At the DFT (LDA) level, Li2SrSnTeSe3 [Cm] shows an energy of mixing ΔE_mix (reference states: Li₂SrSnSe₄ and Li₂SrSnTe₄, both in space group I-42m) of 8.792 meV atom⁻¹.